Computed values

MgHgCdS₃ (P3m1) by PET-OMAD-S+D3(BJ) (machine-learned potential) (remark: without LO-TO splitting) -> highest zone-center phonon 361 cm⁻¹
NiIr₂Si₂ (P-3m1) by PET-OMat-S (machine-learned potential) (remark: without LO-TO splitting) -> highest zone-center phonon 377 cm⁻¹